When a defect pair of W substituting for Hf and Zr substituting for Hf in monoclinic HfO2 (charge 0, spin 1, about C1 symmetry, nucleus: Hf with 7 O at 2.05 to 2.24 Å, 3.42 Å from the atom with the most spin) is calculated with HSE06, the net spin on the atom (in its Voronoi cell) is 0.004 electrons and the net d spin on the atom (in its PAW sphere) is 0.003 electrons.

We ran PBEsol on HSE06 geometries on Tc on Si's site in 4H-SiC (space group P63mc) (4H polytype, charge 0, spin 1/2, on the quasi-cubic site of Si, about C1 symmetry, nucleus: Si with 4 C at 1.88 to 1.89 Å, 3.09 Å from the atom with the most spin, mean of 2 alike) and found that its net spin on the atom (in its Voronoi cell) is 0.018 electrons.

When a defect pair of C substituting for O and C substituting for O in baddeleyite (ZrO2) (charge -1, spin 1/2, on the O site with 4 Zr at a mean 2.21 Å and the O site with 3 Zr at a mean 2.09 Å, about C1 symmetry, nucleus: Zr with 6 O at 2.11 to 2.21 Å and 1 C at 2.41 Å, 2.95 Å from the atom with the most spin) is calculated with DD-PBE0 on HSE06 geometries (remark: this charge is never the stable one), the net spin on the atom (in its Voronoi cell) is 0.069 electrons.